At the r²SCAN+rVV10 level, the reaction Al-O + H2O → Al-OH + H-O of one molecule with one Al-O bond in LaAlO3 with an amorphous structure (lowest found in a search over such bonds) (remark: barely checked against measurements; a learned potential made the glass; probably about 0.2 eV too low, to judge by coupled cluster on molecules; the search is unsure in glasses with a metal; the molecule may have easier ways to react; the attacked bond doesn't fully break; the energy may include a settling of the glass) shows a transition state energy E_TS (referenced to the free gas and pristine glass) of -0.33 eV.
At the PBE0-D3(BJ) on r²SCAN+rVV10 geometries level, the reaction Si-Si + NH3 → Si-NH2 + H-Si of one molecule with one Si-Si bond in Si-rich a-SiN:H with 13 at.% H (Si52N56H16 model) (at one 2.36 Å bond picked as typical, with the attacked Si bonded to 1 H, 2 N and 1 Si, and the leaving Si to 3 N and 1 Si at angles of 104°, 107° and 116° to the bond) (remark: barely checked against measurements; the glass is a bond-switching model; probably about 0.2 eV too low, to judge by coupled cluster on molecules) shows a transition state energy E_TS (referenced to the free gas and pristine glass) of 2.11 eV and a reaction barrier measured from the molecule's most stable state beside the bond of 1.29 eV.
According to rev-vdW-DF2 on r²SCAN+rVV10 geometries, the reaction Si-O + NH3 → Si-NH2 + H-O of one molecule with one Si-O bond in Zn2SiO4 with an amorphous structure (at one 1.61 Å bond picked as typical, with the attacked Si bonded to 4 O, and the leaving O to 1 Si and 2 Zn at angles of 108° and 143° to the bond) (remark: barely checked against measurements; a learned potential made the glass; other bonds change too; probably about 0.2 eV too low, to judge by coupled cluster on molecules; the search is unsure in glasses with a metal; the attacked bond doesn't fully break) has a transition state energy E_TS (referenced to the free gas and pristine glass) of 1.97 eV.
According to r²SCAN+rVV10, the etch step (*Ge)2(*GeH)Ge(OCH3) + HCl(g) → (*Ge)2GeCl(OCH3) + *GeH2 (HCl breaking the Ge-Ge dimer bond) on Ge(100)-(2×1):H with one H per dimer atom (1.28 nm² cell) (remark: this method missed its lab check on barriers) has a relative TS energy (separated reactants = 0) of 1.00 eV and a back-reaction barrier of 1.68 eV.
According to HSE06-D3(BJ)//r²SCAN+rVV10 with a CCSD(T) cluster correction, the etch step (*O)2Si(CH3)2 + HF(g) + HF(g) → (*O)SiF(CH3)2 + *OH + HF(g) (HF breaking the Si-O back bond, with a second HF as the proton's relay) on amorphous SiO2 with 4.1 Si-CH3 per nm² (at the Si that starts bonded to O at 1.64, O at 1.65, C at 1.84 and C at 1.85 Å, whose 1.65 Å bond breaks, 1.45 nm² cell) (remark: r2SCAN+rVV10 missed its lab check on barriers; may include the release of crowding strain; one patch of a glass that a learned potential made; one site of one small amorphous model) has a relative TS energy (separated reactants = 0) of 0.45 eV.
At the r²SCAN on r²SCAN+rVV10 geometries level, the reaction Si-O + H2S → Si-SH + H-O of one molecule with one Si-O bond in H-free amorphous silicon oxycarbide with 9 at.% C (Si42C10O64 model) (at one 1.67 Å bond picked as typical, with the attacked Si bonded to 3 O and 1 C, and the leaving O to 2 Si at an angle of 131° to the bond) (remark: barely checked against measurements; the glass is a bond-switching model; other bonds change too; probably about 0.2 eV too low, to judge by coupled cluster on molecules; the highest of 2 saddles) shows a transition state energy E_TS (referenced to the free gas and pristine glass) of 2.77 eV and a reaction barrier measured from the molecule's most stable state beside the bond of 3.00 eV.
According to rev-vdW-DF2 on r²SCAN+rVV10 geometries, the reaction Al-O + HF → Al-F + H-O of one molecule with one Al-O bond in MgAl2O4 with an amorphous structure (lowest found in a search over such bonds) (remark: barely checked against measurements; a learned potential made the glass; probably about 0.2 eV too low, to judge by coupled cluster on molecules; the search is unsure in glasses with a metal; the molecule may have easier ways to react; the attacked bond doesn't fully break; a higher saddle may lie on the way) has a transition state energy E_TS (referenced to the free gas and pristine glass) of -0.35 eV.
At the HSE06-D3(BJ)//r²SCAN+rVV10 level, the etch step Cl(g) → Cl (on the site's own Si), with the surface's Si-Si and Si-Si (the named bond) parted, and Si-Cl formed (the first reaction of Cl• near the Si-Si back bond of (*Si)2SiCl2; once the site has reacted with 1 Cl2) on (111) surface of silicon with one Cl atop every top-layer Si atom (1.15 nm² cell) (remark: this method missed its lab check on barriers; an adsorbed atom starts beneath the surface; another bond may react more easily; includes the strain of a crowded layer; semilocal DFT tends to lower or remove radicals' barriers; without the halogen atom's spin-orbit coupling) shows a transition-state energy vs. reactants at infinite separation of 0.15 eV.
At the PBE0-D3(BJ) on r²SCAN+rVV10 geometries level, the reaction Al-O + HCl → Al-Cl + H-O of one molecule with one Al-O bond in Al2SiO5 with an amorphous structure (at one 1.75 Å bond picked as typical, with the attacked Al bonded to 4 O, and the leaving O to 1 Si and 2 Al at angles of 116° and 150° to the bond) (remark: barely checked against measurements; a learned potential made the glass; probably about 0.2 eV too low, to judge by coupled cluster on molecules; the search is unsure in glasses with a metal; the attacked bond doesn't fully break; a higher saddle may lie on the way) shows a transition state energy E_TS (referenced to the free gas and pristine glass) of 4.09 eV and a reaction barrier measured from the molecule's most stable state beside the bond of 0.57 eV.
At the r²SCAN on r²SCAN+rVV10 geometries level, the reaction Si-Si + HBr → Si-Br + H-Si of one molecule with one Si-Si bond in amorphous hydrogenated silicon carbide (a-SiC:H) containing 42 at.% hydrogen (Si40C44H60 model) (mean over 3 typical bonds) (remark: barely checked against measurements; the glass is a bond-switching model; probably about 0.2 eV too low, to judge by coupled cluster on molecules; many such bonds gave no path) shows a transition state energy E_TS (referenced to the free gas and pristine glass) of 2.15 eV and a reaction barrier measured from the molecule's most stable state beside the bond of 1.37 eV.
According to r²SCAN on r²SCAN+rVV10 geometries, the reaction Si-N + CH3OH → Si-OCH3 + H-N of one molecule with one Si-N bond in amorphous Si40O40N18C10H14 cell representing SiOCN with 11 at.% H (at one 1.72 Å bond picked as typical, with the attacked Si bonded to 2 O and 2 N, and the leaving N to 3 Si at angles of 122° and 127° to the bond) (remark: barely checked against measurements; the glass is a bond-switching model; other bonds change too; probably about 0.2 eV too low, to judge by coupled cluster on molecules; the attacked bond doesn't fully break) has a transition state energy E_TS (referenced to the free gas and pristine glass) of 2.81 eV and a reaction barrier measured from the molecule's most stable state beside the bond of 2.64 eV.
According to r²SCAN on r²SCAN+rVV10 geometries, the reaction Sn-O + NH3 → Sn-NH2 + H-O of one molecule with one Sn-O bond in SnO2 with an amorphous structure (mean over 3 typical bonds) (remark: barely checked against measurements; a learned potential made the glass; probably about 0.2 eV too low, to judge by coupled cluster on molecules; the search is unsure in glasses with a metal; at some sites the attacked bond doesn't fully break; at some sites it includes a lasting rearrangement of the glass) has a transition state energy E_TS (referenced to the free gas and pristine glass) of 3.09 eV.